First-principles data

According to r²SCAN, Mo3Ge2Si4 (C222, No. 21) (lattice parameters set to Ta3Ge2Si4 values) has an avg. NN distance rNN of 2.580 Å and a Mo-site bond length averaged over the 10 nearest neighbours of 2.725 Å.
According to r²SCAN, LaPdMnGe2 (I-4m2, No. 119) (biaxially strained by +2% in the (110) plane, cell otherwise fixed) has an avg. NN distance rNN of 2.730 Å, a shortest Mn–X distance (X in the first shell) of 2.589 Å and a distance from manganese to the furthest atom in its first coordination sphere of 2.589 Å.